Calculated properties

r2SCAN+rVV10 predicts that an I atom (in HfI3; bonded to Hf, and to Si of the surface; one of 2 alike) of reacted HfI4 (split into HfI3 (on Co and Si) and I (on Co and Si)) on CoSi2(111) without adsorbates, its outer trilayer consisting of one Co plane between two Si planes (surface coverage 0.91 nm⁻²) (remark: other products may be lower) has an I-Hf bond distance of 2.88 Å, an adsorbate–surface I–Si bond length of 2.75 Å and a vertical distance above the highest heavy atom of the adsorbate-free surface of 2.7 Å.